With rev-vdW-DF2, we obtain for ZrSn$_{2}$S$_{6}$ (P-3m1) (at a pressure of 3 GPa) a calculated band-gap energy of 0.56 eV.